Simulation summary

formula & space group & case & method & density of states within about 0.4 eV of the Fermi level [states/eV per atom] \\
\hline
AlBi2Ga & R3m & neutral Ga vacancy defect (Vac_Ga), 28-site supercell & HSE06 & 0.279 \\
La2Pd3AuSb4 & C222 & Si substituting for Sb (site 2 of 3), 1 in 12 & r2SCAN & 0.356 \\